First-principles data

[BSE on r2SCAN] SiNF₇ [No. 160]: linear dichroism in N K-edge XAS = 18.13 Mb, energy of the first N K-edge peak below the conduction band minimum (BSE) = 9.3 eV